First-principles data

[r2SCAN and r2SCAN+rVV10] gamma-Hf(H2PO4)(PO4)·2H2O: largest linear electro-optic coefficient = 0.81 pm/V, maximum electro-optic figure of merit n³r = 3.16 pm/V, largest electro-optic n³r normalised to the permittivity along the field = 0.46 pm/V